Calculated properties

CaCu₃ intermetallic (R3̄m, no. 166), Ca-site Cd, 1 in every 8 substituted
functional: DFT (PBEsol)
D(E) averaged from about 0.4 eV below to about 0.4 eV above EF: 0.396 states/eV per atom

copper gallium aluminum oxide Cu₂GaAlO₄ (P3̄m1, no. 164), Ga-site Sn, 1 in every 4 substituted
functional: DFT (r2SCAN)
substitutional energy: 3.42 eV

lanthanum aluminum germanide LaAl₃Ge₂ (P6₃/mmc, no. 194), Al-site Zn (7-fold site), 1 in every 18 substituted
functional: DFT (PBEsol)
D(E) averaged from about 0.4 eV below to about 0.4 eV above EF: 0.459 states/eV per atom

Zn₄SSeTe₂ (R3m, no. 160)
functional: DFT (PBEsol)
computed maximum gap around the Fermi energy: 0.320 eV
computed E_gap (HOMO-LUMO): 0.320 eV